Computed values

rock-salt CdO; PBE+U; G_VRH 52.98 GPa; E_VRH 141.5 GPa; Poisson's ratio from the Hill-averaged bulk and shear moduli 0.335; longitudinal acoustic velocity (polycrystalline average) 5.183 km s⁻¹; polycrystalline shear wave velocity 2.582 km s⁻¹; Debye temperature derived from elastic moduli 363.0 K; vs lab value: Debye temperature = 415 K (cubic)
aluminum scandium nitride AlSc4N5 [I4/m, No. 87]; PBEsol (remark: without LO-TO splitting); highest phonon wavenumber at q = 0 (without LO–TO splitting) 593 cm^-1
O6Si2Zr [C222, No. 21], +2% uniaxial strain along [100]; optB88-vdW (remark: doubtful); hole effective mass mh* harmonically averaged over directions 2.401 m0
AgH8Li3N4 [I-4, No. 82], +1.5% biaxial strain in the (001) plane; PBEsol; strain energy 0.323 meV/atom; mean in-plane stress (negative in compression) 0.741 GPa
strontium zirconium tin oxide Sr2ZrSnO6 [I4/m, No. 87]; PBE (remark: doubtful); hole effective mass mh* harmonically averaged over directions 2.303 m0
intermetallic AuNiPdSn [P3m1, No. 156], -1.2% biaxial strain in the (11-20) plane; PBE; density of states within about 0.2 eV of the Fermi energy 0.526 states/eV per atom; mean Fermi speed 4.668 10⁵ m/s; strain energy 1.088 meV/atom; mean in-plane stress (negative in compression) -0.804 GPa
zirconium titanium nitride ZrTi4N5 [I4/m, No. 87], -1.5% uniaxial strain along [100]; PBEsol; calculated band gap 0.00 eV
tin silicide SnSi3 [P-4m2, No. 115], on the lattice of GeSi3; MACE-MPA-0 (machine-learned potential); C44 24.54 GPa